{"compound": "clean Ru(0001)", "system": "reaction Ru(chd)(CO)3 → Ru(chd)(CO)2* + CO* (Ru(chd)(CO)3 = tricarbonyl(1,3-cyclohexadiene)ruthenium), 1.01 nm² of surface per supercell", "method": "r²SCAN+rVV10", "remark": "not checked against measurements", "ΔEr for forming the adsorbed products from the non-interacting reactants, with the surface annealed [eV]": -4.79}